Simulation summary

PBEsol predicts that Ge₂ZrSiO₆ in P4/mmm, #123 (remark: doubtful) has a hole mass (harmonic mean over directions) of 1.468 m_e.
PBEsol gives a sheet of PbCl2 a hole mass (harmonic mean over directions) of 1.839 m_e and a mean in-plane Young's modulus of the sheet of 15.51 N/m.
HSE06 gives an atomically thin sheet of ordered Hf₀.₅Zr₀.₅Se₂ (uniaxial Δa/a0 = -3%, with a the shortest lattice vector) a theoretical band gap of 0.76 eV.
MACE-MPA-0+D3(BJ) (machine-learned potential) gives an atomically thin sheet of MoS₂ (under an in-plane biaxial strain of +1%) a lowest optical phonon at the zone centre (negative if imaginary) of 253.5 cm⁻¹.
PBE gives CoNi2Si6 in P-3m1 (-0.75% biaxial strain in the (0001) plane) a density of states within about 0.2 eV of the Fermi level of 0.195 states/eV per atom, an energy relative to the unstrained cell of 1.642 meV/atom and a mean in-plane stress, positive in tension of -2.545 GPa.
In experiments on CdS (hexagonal, P63mc), the band gap is 2.42 eV. HSE06 predicts that rock-salt CdS in Fm-3m has a theoretical smallest direct gap of 3.021 eV.
r2SCAN predicts that ScGe2SbTe5 in P3m1 has a theoretical smallest direct gap of 0.365 eV.
r2SCAN predicts that WS₃ in P6/mmm, #191 has a density of 4.214 g/cm³, a mean distance to the nearest neighbour of 2.335 Å, a lattice constant a of 9.059 Å, a lattice constant c of 4.657 Å and a mean distance from the S site to its 2 nearest neighbours of 2.337 Å.
PBEsol gives Hf₃Co₄Ni₂Si₆ in F222, #22 (biaxially strained by +1% in the (001) plane) a density of states within about 0.4 eV of the Fermi level of 0.634 states/eV per atom, an energy relative to the unstrained cell of 3.194 meV/atom and a mean in-plane stress, positive in tension of 3.836 GPa.
PBE predicts that TlH2F in P4/mmm has a volume of 17.0 Å³/atom.
rev-vdW-DF2 predicts that AlBN2 in C2/m (at 4.5 GPa) has a lattice constant a of 12.22 Å, a lattice constant b of 2.726 Å, a lattice constant c of 5.009 Å, a density of 2.816 g/cm³, a mean distance to the nearest neighbour of 1.531 Å and a shortest distance from N to its first shell of neighbours of 1.411 Å.
HSE06@PBE gives an atomically thin sheet of SnO (+4% in-plane uniaxial strain perpendicular to the shortest lattice vector, other dimensions fixed) an electron affinity of 2.70 eV.
GLLB-SC predicts that SnSi5C6 in P3m1 (+2.25% biaxial strain in the (0001) plane) has a theoretical band gap of 1.99 eV.
MACE-MPA-0 (machine-learned potential) predicts that Pb₂CrSe₂Te in P3m1, #156 (remark: doubtful: it relaxed to a cell whose proportions differ from the given one's by over 8%) has a shear modulus (Hill average) of 17.79 GPa, a Young's modulus (Hill average) of 47.78 GPa, an elastic constant C11 of 70.44 GPa, an elastic constant C12 of 29.81 GPa, an elastic constant C13 of 47.42 GPa and an elastic constant C33 of 74.64 GPa.
PBE gives Ti₃Ru₂Al₃ in Pmm2, #25 (ε_[100] = -0.8%, uniaxial) a lattice constant a of 3.151 Å, a lattice constant b of 4.356 Å, a lattice constant c of 8.759 Å, a density of 5.893 g/cm³, a mean distance to the nearest neighbour of 2.622 Å and a shortest distance from Al to its first shell of neighbours of 2.547 Å.
PET-OMat-S+D3(BJ) (machine-learned potential) gives ordered In₀.₂₅Ga₀.₇₅Se₀.₇₅S₀.₂₅ in P3m1, #156 an energy of formation of -0.55 eV/atom.